Computed values

Sc₂PbZrO₆ (R3, #146) | hybrid DFT (HSE06) | energy of formation: -3.1 eV per atom